When monoclinic intermetallic ZrTiNb in #6 is calculated with DFT (r2SCAN), the zirconium 4d occupation number per atom is 3.2, the occupied Zr 4d band centre relative to EF is -1.45 eV, the titanium 3d occupation number per atom is 2.8, the occupied Ti 3d band centre relative to EF is -1.16 eV, the niobium 4d occupation number per atom is 4.3 and the occupied Nb 4d band centre relative to EF is -1.65 eV.
When Heusler CrRu2Ge is calculated with DFT (r2SCAN), the ruthenium 4d occupation number per atom is 7.4, the normalized first moment of the occupied Ru 4d projected density of states about the VBM is -3.25 eV, the chromium 3d occupation number per atom is 4.9, the normalized first moment of the occupied Cr 3d projected density of states about the VBM is -2.64 eV, the germanium 4s occupation number per atom is 1.3 and the normalized first moment of the occupied Ge 4s projected density of states about the VBM is -10.19 eV.
When monoclinic Cs2VOF4·H2O in #15 is calculated with r2SCAN+U, the cesium 5p occupation number per atom is 6.0, the normalized first moment of the occupied Cs 5p projected density of states about the VBM is -7.49 eV, the vanadium 3d occupation number per atom is 2.9, the normalized first moment of the occupied V 3d projected density of states about the VBM is -3.37 eV, the oxygen 2p occupation number per atom is 4.9 and the normalized first moment of the occupied O 2p projected density of states about the VBM is -4.06 eV.
When orthorhombic intermetallic YPdIn3 in #62 is calculated with DFT (r2SCAN), the indium 5p occupation number per atom is 2.1 and the occupied In 5p band centre relative to EF is -3.02 eV.
We ran DFT (r2SCAN) on tetragonal CaLaNi4Ge4 (calcium lanthanum nickel germanide) in #123 and found that its lanthanum 5d occupation number per atom is 2.3, its occupied La 5d band centre relative to EF is -2.80 eV, its lanthanum 4f occupation number per atom is 0.2, its occupied La 4f band centre relative to EF is -2.08 eV, its nickel 3d occupation number per atom is 8.9 and its occupied Ni 3d band centre relative to EF is -2.00 eV.
We ran DFT (r2SCAN) on RbCuMgF6 in Imma and found that its rubidium 4p occupation number per atom is 6.0, its normalized first moment of the occupied Rb 4p projected density of states about the VBM is -7.37 eV, its copper 3d occupation number per atom is 8.7, its normalized first moment of the occupied Cu 3d projected density of states about the VBM is -3.30 eV, its fluorine 2p occupation number per atom is 5.7 and its normalized first moment of the occupied F 2p projected density of states about the VBM is -1.88 eV.
We ran DFT (r2SCAN) on tetragonal CrNi14Ge (chromium nickel germanide) in #123 and found that its chromium 3d occupation number per atom is 5.0, its occupied Cr 3d band centre relative to EF is -2.60 eV, its nickel 3d occupation number per atom is 8.8, its occupied Ni 3d band centre relative to EF is -2.31 eV, its germanium 4s occupation number per atom is 1.5 and its occupied Ge 4s band centre relative to EF is -10.16 eV.
We ran DFT (r2SCAN) on SrCaPd5As2 in P4/mmm and found that its palladium 4d occupation number per atom is 9.4, its occupied Pd 4d band centre relative to EF is -2.90 eV, its arsenic 4s occupation number per atom is 1.6, its occupied As 4s band centre relative to EF is -11.65 eV, its arsenic 4p occupation number per atom is 3.8 and its occupied As 4p band centre relative to EF is -3.86 eV.
When Ba2Au2Bi3 in C2/m is calculated with r2SCAN+rVV10, the bismuth 6p occupation number per atom is 3.7 and the occupied Bi 6p band centre relative to EF is -2.57 eV.
We ran DFT (r2SCAN) on orthorhombic Ta7B4C4 in #71 and found that its tantalum 5d occupation number per atom is 3.8, its occupied Ta 5d band centre relative to EF is -4.50 eV, its boron 2p occupation number per atom is 2.5, its carbon 2p occupation number per atom is 3.4 and its occupied C 2p band centre relative to EF is -5.04 eV.
When rhombohedral NiGaV3Se8 (nickel gallium vanadium selenide) in #160 is calculated with DFT (r2SCAN), the nickel 3d occupation number per atom is 8.6, the normalized first moment of the occupied Ni 3d projected density of states about the VBM is -2.79 eV, the gallium 4s occupation number per atom is 1.1, the normalized first moment of the occupied Ga 4s projected density of states about the VBM is -8.02 eV, the gallium 4p occupation number per atom is 1.7 and the vanadium 3d occupation number per atom is 3.7.
We ran DFT (r2SCAN) on monoclinic SbP5 in #11 and found that its antimony 5s occupation number per atom is 1.9, its occupied Sb 5s band centre relative to EF is -9.13 eV, its antimony 5p occupation number per atom is 2.7, its occupied Sb 5p band centre relative to EF is -4.17 eV, its phosphorus 3p occupation number per atom is 3.4 and its occupied P 3p band centre relative to EF is -4.64 eV.
When rhombohedral intermetallic BaSr2Zn2Ga2 in #166 is calculated with r2SCAN+rVV10, the gallium 4p occupation number per atom is 3.5 and the occupied Ga 4p band centre relative to EF is -1.45 eV.
When monoclinic PdCu4Ge (palladium copper germanide) in #12 is calculated with DFT (r2SCAN), the palladium 4d occupation number per atom is 9.4, the occupied Pd 4d band centre relative to EF is -3.50 eV, the copper 3d occupation number per atom is 9.8, the occupied Cu 3d band centre relative to EF is -3.12 eV, the germanium 4s occupation number per atom is 1.5 and the occupied Ge 4s band centre relative to EF is -9.29 eV.
When monoclinic C6H4ClIO2S in #14 is calculated with r2SCAN+rVV10, the carbon 2p occupation number per atom is 2.8, the normalized first moment of the occupied C 2p projected density of states about the VBM is -4.54 eV, the hydrogen 1s occupation number per atom is 0.7, the normalized first moment of the occupied H 1s projected density of states about the VBM is -5.53 eV, the oxygen 2p occupation number per atom is 4.7 and the normalized first moment of the occupied O 2p projected density of states about the VBM is -3.87 eV.
When monoclinic K2PuAl2Sb4 (potassium plutonium aluminum antimonide) in #12 is calculated with r2SCAN+rVV10, the potassium 3p occupation number per atom is 6.0, the normalized first moment of the occupied K 3p projected density of states about the VBM is -14.51 eV, the plutonium 6d occupation number per atom is 2.4, the plutonium 5f occupation number per atom is 5.3, the normalized first moment of the occupied Pu 5f projected density of states about the VBM is -1.07 eV and the aluminum 3p occupation number per atom is 1.9.
We ran r2SCAN+rVV10 on monoclinic Y6GaTe5 (yttrium gallium telluride) in #12 and found that its tellurium 5s occupation number per atom is 1.6, its occupied Te 5s band centre relative to EF is -12.70 eV, its tellurium 5p occupation number per atom is 4.5 and its occupied Te 5p band centre relative to EF is -4.35 eV.
When orthorhombic Sc2ZrRu3Ge3 (scandium zirconium ruthenium germanide) in #38 is calculated with DFT (r2SCAN), the germanium 4s occupation number per atom is 1.3, the occupied Ge 4s band centre relative to EF is -9.45 eV, the germanium 4p occupation number per atom is 3.0 and the occupied Ge 4p band centre relative to EF is -3.39 eV.
When Y4CoGe8 in Pmm2 is calculated with DFT (r2SCAN), the yttrium 4d occupation number per atom is 2.2, the occupied Y 4d band centre relative to EF is -2.47 eV, the cobalt 3d occupation number per atom is 8.0, the occupied Co 3d band centre relative to EF is -1.85 eV, the germanium 4s occupation number per atom is 1.4 and the occupied Ge 4s band centre relative to EF is -8.39 eV.
When Ni3Rh2Ga8 in Cmmm is calculated with DFT (r2SCAN), the gallium 4p occupation number per atom is 2.1 and the occupied Ga 4p band centre relative to EF is -4.13 eV.
We ran DFT (r2SCAN) on Gd2H4Te in R-3m and found that its gadolinium 5d occupation number per atom is 2.0, its normalized first moment of the occupied Gd 5d projected density of states about the VBM is -3.12 eV, its gadolinium 4f occupation number per atom is 7.1, its normalized first moment of the occupied Gd 4f projected density of states about the VBM is -4.91 eV, its hydrogen 1s occupation number per atom is 1.2 and its normalized first moment of the occupied H 1s projected density of states about the VBM is -3.58 eV.
When orthorhombic intermetallic V6Cr5Rh in #71 is calculated with DFT (r2SCAN), the vanadium 3d occupation number per atom is 3.9, the occupied V 3d band centre relative to EF is -1.73 eV, the chromium 3d occupation number per atom is 5.2, the occupied Cr 3d band centre relative to EF is -1.69 eV, the rhodium 4d occupation number per atom is 8.2 and the occupied Rh 4d band centre relative to EF is -3.79 eV.
When tetragonal intermetallic Ca2MgCu3Ga4 in #115 is calculated with DFT (r2SCAN), the copper 3d occupation number per atom is 9.7, the occupied Cu 3d band centre relative to EF is -3.28 eV, the gallium 4s occupation number per atom is 1.4, the occupied Ga 4s band centre relative to EF is -6.27 eV, the gallium 4p occupation number per atom is 2.8 and the occupied Ga 4p band centre relative to EF is -2.40 eV.
We ran DFT (r2SCAN) on tetragonal intermetallic V2Co9Ga in #123 and found that its vanadium 3d occupation number per atom is 3.9, its occupied V 3d band centre relative to EF is -2.82 eV, its cobalt 3d occupation number per atom is 7.8, its occupied Co 3d band centre relative to EF is -2.52 eV, its gallium 4s occupation number per atom is 1.3 and its occupied Ga 4s band centre relative to EF is -7.95 eV.